Computed values

Crystal & Space group & System & Method & Remark & Isotropic ⁷³Ge hyperfine coupling a [MHz] & Axial ⁷³Ge hyperfine coupling b (A∥ = a + 2b) [MHz] \\
\hline
diamond-cubic Ge & Fd-3m & W on Ge's site, at the measured lattice, charge -1, spin 1/2, about D2d symmetry, nucleus: Ge with 4 Ge at 2.44 to 2.46 Å, 4.01 Å from the atom with the most spin, mean of 8 alike & DD-PBE0 on HSE06 geometries & the isotropic part lacks core polarization & -1.89 & -0.21 \\